Simulation summary

Q: What does PBEsol on HSE06 geometries give for a nearest-neighbor F_O–V_O pair in monoclinic ZrO2 (charge 0, spin 1/2, on the O site with 4 Zr at a mean 2.21 Å and the O site with 3 Zr at a mean 2.09 Å, about C1 symmetry, nucleus: Zr with 6 O at 2.09 to 2.26 Å, 3.34 Å from the atom with the most spin) (remark: not checked against measurements)?
A: The quadrupole coupling eQVzz/h of ⁹¹Zr is -38.0 MHz.

Q: What does r2SCAN on HSE06 geometries give for Cu_Hf in HfZrO4 in Pc (polar orthorhombic phase, Hf and Zr in alternate (001) planes, charge +1, spin 2, about C1 symmetry, nucleus: Zr with 7 O at 2.04 to 2.30 Å, 3.62 Å from the atom with the most spin) (remark: not checked against measurements; this charge is never the stable one; a lower, rearranged state exists)?
A: The quadrupole coupling eQVzz/h of ⁹¹Zr is 20.2 MHz.